Calculations on RbSmP4O12 [C2/c] (at 600 K) with r²SCAN yield a phonon thermal conductivity along the a axis of 1.1 W/(m K), a κ$_{L}$,b of 1.0 W/(m K) and a lattice thermal conductivity along the c axis of 0.91 W/(m K).
With r²SCAN, we obtain for InSeO3F [P-1, triclinic] (at 300 K) a phonon thermal conductivity along the a axis of 2.9 W/(m K), a κ$_{L}$,b of 2.8 W/(m K) and a lattice thermal conductivity along the c axis of 2.7 W/(m K).